(224̄5) twin in TaN (WC prototype) by DFT-r2SCAN (remark: not checked against measurements; a lower structure may exist) => grain-boundary energy, γGB 3.287 J/m^2, ΔV/A 0.98 Å
protonolysis reaction RhCl(CO)₂(g) + H₂O₂(g) → Rh(OOH)(CO)₂(g) + HCl(g) by transition-state theory with Eckart tunneling on PBE0-D3(BJ)//ωB97X-D3(BJ) (remark: the same calculation in ωB97M-V missed its lab check on rates) => log10 k_HPL at 100 °C (k in cm³/molecule/s) -17.5, log10 k_HPL at 200 °C (k in cm³/molecule/s) -16.9, log10 k_HPL at 300 °C (k in cm³/molecule/s) -16.4, log10 k_HPL at 400 °C (k in cm³/molecule/s) -16.1
AlN in P6₃mc, wurtzite, uniaxial tension along [21̄1̄3], all other stress components relaxed by DFT-r2SCAN => stored elastic energy at 26.2% elongation 489.5 meV per atom
vacancy-compensated Y-doped Pca2₁ ZrO₂, Y on 6.25% of cation sites and vacancies on 1.56% of O sites, Zr₃₀Y₂O₆₃ SQS (one configuration), (001) film strained biaxially by +1%, collective polarization reversal, o-t-o path by r²SCAN+rVV10 (remark: the tetragonal structure is no minimum here, so the path may pass by others) => V/N_cation at the transition state 34.76 Å^3, calculated VBM–CBM gap (at the transition state) 4.1 eV
Ti(OiPr)4 adsorbed on hydroxylated monoclinic HfO2(-111), with 2.3 terminal OH and 2.3 bridging OH per nm², coverage 0.57 × 10¹⁴ cm⁻², molecular state by r²SCAN+rVV10 (remark: not checked against measurements) => binding energy to the surface (negative if bound) -3.40 eV
LuZn₂ in Imma, relaxed using the r2SCAN functional, a the shortest axis and c the longest by r²SCAN + spin-orbit coupling => areal ballistic conductance for transport normal to the (001) plane 0.448 ×10¹⁵ S/m², areal ballistic conductance for transport normal to the (100) plane 0.586 ×10¹⁵ S/m², areal ballistic conductance for transport normal to the (010) plane 0.528 ×10¹⁵ S/m², areal ballistic conductance for transport normal to the (110) plane 0.587 ×10¹⁵ S/m², areal ballistic conductance for transport normal to the (101) plane 0.568 ×10¹⁵ S/m², areal ballistic conductance for transport normal to the (011) plane 0.515 ×10¹⁵ S/m²
amorphous InGaZnO4 of low density (5.24 g/cm³), O atom (neighbours Ga at 1.86 Å (which has 3 O), Zn at 1.87 Å (4 O), In at 2.06 Å (6 O); 2.84 Å from the defect) at an O vacancy (charge 0; the missing O was bonded to 1 In, 1 Ga and 1 Zn; nearest metals Ga at 1.4 Å, Zn at 1.8 Å, In at 2.2 Å, Zn at 3.0 Å and In at 3.5 Å), 1 eV broadening, energy scale calibrated to ZnO's measured peak by r²SCAN with half a core hole (remark: such values missed their lab check; a learned potential made the glass) => O K-edge onset energy (σ = 0.25 Mb) 531.97 eV, spectral centroid Ec of the oxygen K-edge absorption in the range 528 to 548 eV 538.88 eV, E_peak (O K-edge XAS, peak 1 of 2) 534.3 eV, energy of the 2nd of 2 maxima in the oxygen K-edge X-ray absorption spectrum 539.2 eV
(101) surface of α-cristobalite SiO₂ with a single-silanol density of 4.9 nm⁻², Hf atom (in C6H20HfN3O3Zr; bonded to 3 O, and to 2 O of the surface) of the adsorbed product of the step Hf-O-H* + Zr(NMe2)4 → Hf-O-Zr(NMe2)3* + HNMe2 (earlier: HfCl4 binds at O-H and loses Cl as HCl, then H2O replaces the grafted group's Cl with OH, releasing HCl (three times)), surface concentration Γ = 0.61 nm⁻² by r²SCAN on r²SCAN+rVV10 geometries (remark: the product may have lower forms; less sure, as electrons probably drifted into a level that the hole pulls down) => final-state Bader charge of Hf, including the core-hole charge 2.76 e, increase in the adsorbate's Bader electron population with the core hole (an overestimate of the charge transfer) 0.29
Zn in place of one Al atom 2.1 Å below the Al/Co-terminated CoAl(110) surface by RPBE on rescaled rev-vdW-DF2 geometries (remark: the same calculation in rev-vdW-DF2 missed its lab check on pure metals; run without spin, though it may be magnetic) => formation energy of substitutional Zn on the Al site (referenced to the elemental solids) 1.28 eV, E_segr from a like site at 4.1 Å depth to this site (negative if exothermic) 0.08 eV
m-Hf₀.₅Zr₀.₅O₂ (space group P21/c) with substitutional Y at 12.5% and Ti at 6.25% of cation sites plus charge-compensating vacancies at 3.12% of O sites, fully relaxed, single Hf₁₃Zr₁₃Y₄Ti₂O₆₂ SQS by DFT-r2SCAN => εr^S (static, mean) 20.1, smallest principal component of the clamped static dielectric tensor 15.9, intermediate principal value of the clamped static dielectric tensor 20.3, largest principal low-frequency dielectric constant, clamped (fixed strain) 24.2
a free-standing (001) film of 2 cation layers cut from monoclinic (P21/c) Hf0.5Zr0.5O2, Hf and Zr in alternate planes, bare by HSE06 on r²SCAN+rVV10 geometries (remark: this method missed its lab check; it may have no barrier to the lower form; only metastable; the k-mesh can miss a band edge) => ionisation potential from the bulk valence band maximum at the higher-vacuum-level face 8.10 eV, E_vac − E_VBM(bulk) on the side with the lower vacuum level 8.02 eV
formation of Ru(CH₂CHCHCH₂)(SiH₂Cl)Cl(CO)₂ from Ru(CH₂CHCHCH₂)(CO)₂ and SiH₂Cl₂ by gas-phase oxidative addition by PBE0-D3(BJ)//ωB97X-D3(BJ) (remark: the same calculation in ωB97M-V missed its lab check on activation energies) => enthalpic barrier at 298 K from infinitely separated reactants along the singlet reaction path -16.9 kJ/mol
gaseous Ta(O)Me2, name: dimethyloxotantalum by ωB97M-V//ωB97X-D3(BJ) => E(cation, optimized) − E(cation, neutral geometry) -0.46 eV, energy of the relaxed anion relative to the anion at the neutral geometry -0.16 eV
oxidation of the Si–H bond in the silicon cluster model Si(SiH₃)₂F–H by peracetic acid in water, microsolvated by 3 additional H2O, c(etchant) = 1 mol/L, oxidation in multiple steps by ωB97M-V/C-PCM//B3LYP-D4 (remark: this method missed its lab check) => Gibbs energy change ΔG for forming the prereaction complex from the separated reactants at 25 °C 26.4 kJ/mol, ΔG‡(TS1) relative to separated reactants (Si–O formation + 2 H transfers, 25 °C) 52.2 kJ/mol, Gibbs free energy of the intermediate (adduct) relative to the separated reactants at 25 °C 52.1 kJ/mol, relative Gibbs energy of TS2 at 25 °C (forming H-O, breaking Si-H and O-O, transferring H, separated reactants = 0) 103.3 kJ/mol, free energy of the product complex with respect to the isolated reactants at 25 °C -412.5 kJ/mol
PtAl in P2₁3, Pt excess of 0.2 at.% by r²SCAN + transition-state theory with r²SCAN vibrations (remark: this method missed its lab check on diffusion in compounds; a lower path may exist) => diffusion activation energy Q of Al for net transport, not tracer diffusion, at 300 °C 1.87 eV, log₁₀ of the Al diffusivity for net mass transport (not the tracer diffusivity) in cm²/s at 100 °C -28.0, log₁₀ of the Al diffusivity for net mass transport (not the tracer diffusivity) in cm²/s at 300 °C -19.3, log₁₀ of the Al diffusivity for net mass transport (not the tracer diffusivity) in cm²/s at 400 °C -16.8, D0 of Al for net transport (not tracer diffusion) 0.002 cm²/s, Va of D_Al (net-transport diffusivity, not tracer) 0.83 atomic volumes
gaseous ZnBrI, name: bromoiodozinc by ωB97M-V//ωB97X-D3(BJ) (remark: not checked against measurements) => adiabatic ionization potential 9.82 eV, EA_adiab 1.27 eV